First-principles data

When Zr3NiGe3 in C2/m is calculated with r2SCAN meta-GGA, the density is 7.50 g/cm³, the formation energy ΔEcp relative to the most competing phases is 10 meV/atom, the crystal binding energy relative to isolated atoms is 5.62 eV per atom and the density of states at the Fermi level is 0.46 per eV per atom.
When Co32B31Cl in Pm (non-spin-polarized) is calculated with r2SCAN meta-GGA, the density is 7.59 g/cm³, the crystal binding energy relative to isolated atoms is 5.56 eV per atom and the density of states at the Fermi level is 0.249 per eV per atom.
We ran r2SCAN+rVV10 on Hg8Cd7MoTe8S8 in P1 and found that its density is 6.62 g/cm³, its formation energy ΔEcp relative to the most competing phases is 187 meV/atom, its crystal binding energy relative to isolated atoms is 2.36 eV per atom and its density of states at the Fermi level is 0.00 per eV per atom.
We ran r2SCAN meta-GGA on Ho3Ni2Sn3 in Cmcm and found that its density is 9.29 g/cm³, its formation energy ΔEcp relative to the most competing phases is 3 meV/atom and its density of states at the Fermi level is 0.35 per eV per atom.
When YNiGe2 in Cmcm is calculated with r2SCAN meta-GGA, the density is 6.91 g/cm³, the formation energy ΔEcp relative to the most competing phases is -16 meV/atom, the crystal binding energy relative to isolated atoms is 4.87 eV per atom and the density of states at the Fermi level is 0.39 per eV per atom.
When Rb2HfSe3 in Cmcm is calculated with r2SCAN+rVV10, the density is 4.84 g/cm³, the formation energy ΔEcp relative to the most competing phases is -55 meV/atom and the crystal binding energy relative to isolated atoms is 4.31 eV per atom.
When CsIn5S8 in C2/m is calculated with r2SCAN+rVV10, the density is 4.76 g/cm³, the formation energy ΔEcp relative to the most competing phases is -4 meV/atom and the crystal binding energy relative to isolated atoms is 3.66 eV per atom.
We ran DFT (PBEsol) on Zr3Si2 in P4/mbm and found that its density is 6.02 g/cm³, its formation energy ΔEcp relative to the most competing phases is -32 meV/atom and its density of states at the Fermi level is 0.81 per eV per atom. Experimentally, it has a density of 5.86 g/cm³ (D5_a tetragonal).
When ScPtSi in Pnma is calculated with DFT (PBEsol), the density is 9.12 g/cm³, the formation energy ΔEcp relative to the most competing phases is -48 meV/atom and the density of states at the Fermi level is 0.39 per eV per atom.
We ran r2SCAN meta-GGA on BaPd5Sn3 in Cmcm and found that its density is 8.73 g/cm³, its formation energy ΔEcp relative to the most competing phases is 1 meV/atom, its crystal binding energy relative to isolated atoms is 4.23 eV per atom and its density of states at the Fermi level is 0.40 per eV per atom.
When bcc Cs (non-spin-polarized) is calculated with r2SCAN+rVV10, the density is 1.88 g/cm³, the crystal binding energy relative to isolated atoms is 0.78 eV per atom and the density of states at the Fermi level is 1.203 per eV per atom. When Cs (Im-3m) is measured, the cohesive energy is 79 kJ/mol (heat of atomisation). When Cs (bcc, Im-3m) is measured, the density is 1.873 g/cm³ (293.2 K).
When Ba3Ti3O8 in P-1 is calculated with r2SCAN+U, the density is 5.72 g/cm³ and the formation energy ΔEcp relative to the most competing phases is 23 meV/atom.
When Ni4TiGeO8 in Cm is calculated with r2SCAN+U, the density is 5.54 g/cm³ and the formation energy ΔEcp relative to the most competing phases is 85 meV/atom.
We ran r2SCAN+rVV10 on UHf4C5 in R-3m and found that its density is 12.97 g/cm³, its formation energy ΔEcp relative to the most competing phases is 10 meV/atom, its crystal binding energy relative to isolated atoms is 8.07 eV per atom and its density of states at the Fermi level is 0.24 per eV per atom.
When Rb3TaO4 in I-42m is calculated with r2SCAN meta-GGA, the density is 4.60 g/cm³, the formation energy ΔEcp relative to the most competing phases is 39 meV/atom and the crystal binding energy relative to isolated atoms is 5.07 eV per atom.
When Cu5S4 in P3m1 is calculated with r2SCAN meta-GGA, the density is 5.02 g/cm³, the formation energy ΔEcp relative to the most competing phases is 48 meV/atom, the crystal binding energy relative to isolated atoms is 3.71 eV per atom and the density of states at the Fermi level is 0.24 per eV per atom.